DFT results

compound & space group & system & functional & remark & result \\
\hline
K2CaCdSb2 & P-4m2 & -1.2% uniaxial strain along [100] & HSE06 & without LO-TO splitting & maximum zone-center phonon frequency (no LO-TO splitting) 210 1/cm \\
YAl₂B₂N₅ & #44 & - & r²SCAN & without LO-TO splitting & maximum zone-center phonon frequency (no LO-TO splitting) 924 1/cm \\
AlPS₃Se & #1 & biaxially strained by +1.6% in the (001) plane & r²SCAN & - & distance from aluminum to the furthest atom in its first coordination sphere 2.400 Å; out-of-plane strain ε⊥ for the (001) orientation -1.774 % \\
In5PAs4 & I-4 & - & PET-OMAD-S (machine-learned potential) & - & single-crystal elastic constant C44 35.90 GPa; Voigt-Reuss-Hill Poisson ratio ν_VRH 0.294; empirically estimated Vickers hardness 3.999 GPa; polycrystalline P-wave velocity 4.085 km s⁻¹; transverse elastic wave velocity in the polycrystal 2.208 km s⁻¹; elastic-constant Debye temperature TD 242.6 K \\